Calculated properties

* MnPbO3 (R-3, #148): SCAN maximum site-projected spin moment 2.670 Bohr magnetons